{"formula": "orthorhombic AlY2Si", "sg": "Pmc2_1", "xc": "r2SCAN", "first-neighbor distance r(Al–Si) [Å]": 2.53, "first-neighbor distance r(Y–Si) [Å]": 3.03, "first-neighbor distance r(Y–Al) [Å]": 3.05}